[HSE06] RuNb₂, (001)-cut slab, about 10 Å thick, with Al for the outermost Nb: mean density of states in a window of roughly ±0.2 eV centred on E_F = 0.374 states/eV per atom
[vdW-DF3-opt1] Ti3InAl2 (P4/mmm), (101) surface, 8.4 Å film: mean density of states in a window of roughly ±0.2 eV centred on E_F = 1.157 states/eV per atom
[HSE12] (010)-oriented SnGeTe₃ surface (#46), 12.6 Å film (remark: doubtful): mean density of states in a window of roughly ±0.2 eV centred on E_F = 0.213 states/eV per atom
[r2SCAN+SOC] (110)-oriented Heusler AlPd₂Ti surface (#225), 15.3 Å film: mean density of states in a window of roughly ±0.2 eV centred on E_F = 0.676 states/eV per atom
[r2SCAN+SOC] Sr4Cu2Al3 (C2/m), (110) surface, 7.8 Å film: mean density of states in a window of roughly ±0.2 eV centred on E_F = 0.766 states/eV per atom
[LDA] MgAgZn2 (I-4m2), (100) surface, 6.1 Å film: mean density of states in a window of roughly ±0.2 eV centred on E_F = 0.404 states/eV per atom
[r2SCAN] (110)-oriented Al₂AgNi surface (#123), 8.2 Å film (remark: doubtful): mean density of states in a window of roughly ±0.2 eV centred on E_F = 0.435 states/eV per atom
[PBEsol] (100)-oriented W₂Nb surface (#65), 6.4 Å film: mean density of states in a window of roughly ±0.2 eV centred on E_F = 1.170 states/eV per atom